V4MgCu3O14 in P1
functional: r²SCAN+U+rVV10
density: 3.70 g/cm³
energy above competing phases: 18 meV/atom

CuLu3O6 in P-1
functional: r²SCAN+U
density: 9.32 g/cm³
energy above competing phases: 34 meV/atom

Sr2Rh3Sn in R-3m
functional: r2SCAN
density: 8.10 g/cm³
energy above competing phases: -5 meV/atom
cohesive energy: 4.34 eV/atom
states at Fermi level: 0.55 per eV per atom

Sc3SeS2 in Immm
functional: r2SCAN
density: 4.14 g/cm³
energy above competing phases: 53 meV/atom
cohesive energy: 5.41 eV/atom
states at Fermi level: 0.52 per eV per atom

TlNaK2O3 in P21/c
functional: r2SCAN
density: 4.49 g/cm³
energy above competing phases: 1 meV/atom
cohesive energy: 3.18 eV/atom

Ag2MgSiSe3S in Cm
functional: r2SCAN
density: 4.60 g/cm³
energy above competing phases: 54 meV/atom
cohesive energy: 3.47 eV/atom

Cu2GeTe2Se in Cmc21
functional: r2SCAN
density: 5.90 g/cm³
energy above competing phases: 46 meV/atom
cohesive energy: 3.27 eV/atom

Cu4ZrTe4 in P-43m
functional: r2SCAN
density: 6.33 g/cm³
energy above competing phases: 58 meV/atom
cohesive energy: 3.74 eV/atom

Zn3PtSr2 in Fmmm
functional: r2SCAN
density: 6.49 g/cm³
energy above competing phases: 23 meV/atom
cohesive energy: 2.77 eV/atom
states at Fermi level: 0.45 per eV per atom

CaLa2S4 in I-42d
functional: r²SCAN+rVV10
density: 4.55 g/cm³
energy above competing phases: 6 meV/atom
cohesive energy: 5.80 eV/atom
observed: CaLa2S4 (I-43d): density 4.524 g/cm³

Ca3Na5Sb2O10 in P1
functional: r²SCAN+U
density: 4.07 g/cm³
energy above competing phases: 63 meV/atom

Hf2CuAl3 in R-3m
functional: vdW-DF-cx
density: 8.50 g/cm³
energy above competing phases: -22 meV/atom
states at Fermi level: 0.83 per eV per atom